Simulation summary

1. Zn2CdTe3 (space group C2221), neutral Cd(Zn) defect (site 1 of 2), 24-atom supercell, referenced to the pure elements: PBEsol defect formation energy 0.13 eV
2. Sn2ZnAg6 (space group Immm), neutral Zn(Ag) defect (11-fold site), 27-atom supercell, referenced to the pure elements: LDA (remark: doubtful: it includes the strain energy of another functional's geometry) defect formation energy 0.07 eV
3. TaLa2N3O (space group Immm), neutral Va(Ta) defect, 35-atom supercell, referenced to the pure elements: optPBE-vdW (remark: doubtful: it includes the strain energy of another functional's geometry) defect formation energy 10.59 eV
4. Sb8Te3 (space group C2/m), neutral Va(Sb) defect (site 2 of 4), Sb-rich case, periodic cell with 33 atoms: rev-vdW-DF2 (remark: doubtful: it includes the strain energy of another functional's geometry) defect formation energy 1.33 eV